| Crystal | Symmetry | Functional | Energy of mixing from PbS2 and PbSe2 in the Fd-3m structure [meV/atom] |
|---|---|---|---|
| Pb4Se5S3 | No. 8 | DFT-HSE06 | 1.631 |